{"compound": "product complex (PC) of the gas-phase ligand-exchange reaction RhCl3 + Al(N(CH3)2)3 ⟶ Rh(N(CH3)2)Cl2 + Al(N(CH3)2)2Cl", "system": "2S+1 = 1", "method": "ωB97X-D3(BJ)", "rhodium–chlorine distance for the bond that the reaction cleaves [Å]": 4.76, "Rh-Cl Mayer bond order (bond broken by the reaction)": 0.00, "aluminum–nitrogen distance for the bond that the reaction cleaves [Å]": 4.09, "Al-N Mayer bond order (bond broken by the reaction)": 0.00, "d(Rh–N) for the bond formed by the reaction [Å]": 1.84, "MBO(Rh–N) for the bond formed during the reaction": 1.17}
{"compound": "protolytic ligand substitution of RhCl(PF3)2(g) with (CH3)3CNH2(g) that produces Rh((CH3)3CNH)(PF3)2(g) and releases HCl(g)", "method": "ωB97X-D3(BJ)", "reacting Rh-Cl bond length in reactant 1 [Å]": 2.26, "BO_Mayer(Rh–Cl) of the reacting bond in reactant 1": 0.86, "net charge on the Rh atom in reactant 1 by Hirshfeld partitioning [e]": 0.13, "reacting H-N bond distance in reactant 2 [Å]": 1.02, "BO_Mayer(H–N) of the reacting bond in reactant 2": 0.99}